formula, case, functional, remark, result
amorphous SiO₂ surface at a coverage of 4.1 OH per nm², "C atom (in C6H20AlN3; bonded to 3 H and N; C-N 1.45 Å; one of 2 alike) of reacted Al(NMe2)3 (turned into C6H20AlN3 (with H2 from the slab, on O)), adsorbate coverage of 0.69 per nm²", r2SCAN+rVV10, "one small patch, and a learned potential made the glass; the surface is metastable, as it has a lower form; other products may be lower", minimum C–H bond length 1.09 Å; largest bonded C–H distance 1.10 Å; height above the topmost non-hydrogen atom of the adsorbate-free surface 1.8 Å
(2×2)-O_hcp/Ru(0001) at θ_O = 0.25, "C atom (bonded to 2 H, N and C) of intact adsorbed BuNH2, adsorbate coverage of 0.99 per nm²", r2SCAN+rVV10, -, minimum C–H bond length 1.09 Å; largest bonded C–H distance 1.10 Å; d_C-N 1.49 Å; C-C bond distance 1.51 Å; height above the topmost non-hydrogen atom of the adsorbate-free surface 2.0 Å
"Al₂O₃(0001) (α phase, clean surface)", "C atom (bonded to 2 H, C and Al, and to Al of the surface) of intact adsorbed AlEt3, adsorbate coverage of 0.73 per nm²", r2SCAN+rVV10, "at best metastable, as a reacted form is lower", minimum C–H bond length 1.09 Å; largest bonded C–H distance 1.11 Å; C-C bond distance 1.54 Å; d_C-Al 2.29 Å; r(C_ads–Al_surf) 2.04 Å; height above the topmost non-hydrogen atom of the adsorbate-free surface 2.4 Å
adsorbate-free Mo (110) facet, "C atom (in C2H6Al; bonded to 3 H and Al, and to Mo of the surface) of the adsorbed product of the step AlMe3 → AlMe2* + Me*, adsorbate coverage of 0.89 per nm²", r2SCAN+rVV10, the product may have lower forms, minimum C–H bond length 1.09 Å; largest bonded C–H distance 1.12 Å; d_C-Al 2.10 Å; r(C_ads–Mo_surf) 2.40 Å; height above the topmost non-hydrogen atom of the adsorbate-free surface 2.6 Å